At the r²SCAN level, Ba4Pd2Au (space group R-3m, no. 166) shows a density of 6.728 g/cm³, a mean distance to the nearest neighbour of 3.356 Å, a lattice constant a of 5.489 Å, a lattice constant c of 27.21 Å and a mean distance from the Ba site to its first shell of neighbours of 3.375 Å.
According to r²SCAN, Zn2Cd2S2SeTe (space group Amm2, no. 38) has a density of 5.122 g/cm³, a mean distance to the nearest neighbour of 2.466 Å, a lattice constant a of 4.179 Å, a lattice constant b of 8.197 Å, a lattice constant c of 11.86 Å and a mean distance from the Zn site to its 4 nearest neighbours of 2.467 Å.
At the r²SCAN level, TaAs2BiO10 (space group Fmm2, no. 42) (P = 8 GPa) shows a density of 7.379 g/cm³, a mean distance to the nearest neighbour of 1.817 Å and a mean distance from the As site to its 6 nearest neighbours of 1.817 Å.
According to r²SCAN, InScSe2 (space group C2/m, no. 12) has a density of 5.077 g/cm³, a mean distance to the nearest neighbour of 2.868 Å, a lattice constant a of 6.774 Å, a lattice constant b of 3.911 Å, a lattice constant c of 7.844 Å and a β of the conventional cell of 90.01 °.